First-principles data

Crystal & System & Method & Remark & Ionization potential [eV] \\
\hline
W3Se5S & two-dimensional (2D) nanosheet, both in-plane lattice constants changed by +2% & HSE06@PBE & doubtful & 5.31 \\
ordered Hf0.5Zr0.5SSe & two-dimensional (2D) nanosheet & GGA-PBE & - & 6.04 \\
Sb2SeTe2 & two-dimensional (2D) nanosheet, both in-plane lattice constants changed by +3% & GGA-PBEsol & doubtful & 5.63 \\
WSeTe & sheet, +1.2% biaxial strain in its plane & WC & - & 4.85 \\
PbSe & two-dimensional (2D) nanosheet & GGA-PBE & - & 4.50 \\
BiInSeTe2 & two-dimensional (2D) nanosheet & RPBE & doubtful & 4.95 \\
ZrNCl & sheet & GGA-PBEsol & - & 6.65 \\
Bi2SbAsSe3Te3 & two-dimensional (2D) nanosheet, both in-plane lattice constants changed by +2% & HSE & doubtful & 5.90 \\
MoW3Se8 & sheet & LAK & - & 5.36 \\
Pb2Si4As3P3 & sheet, on the lattice of Si4Ge2As3P3 & GGA-PBE & doubtful & 4.96 \\
TlGaSSe & sheet & HSE06@PBE & doubtful & 5.46 \\
BiSbS3 & two-dimensional (2D) nanosheet & GGA-PBEsol & - & 5.83 \\
PbSnO2 & two-dimensional (2D) nanosheet, both in-plane lattice constants changed by +0.8% & GGA-PBE & - & 4.60 \\
CuInS2 & two-dimensional (2D) nanosheet & HSEsol & - & 6.64 \\
In2TeSe & sheet & DFT-LDA & - & 5.42 \\
ordered SnGePI0.5Br0.5 & two-dimensional (2D) nanosheet, both in-plane lattice constants changed by -1.5% & GGA-PBE & doubtful & 5.04 \\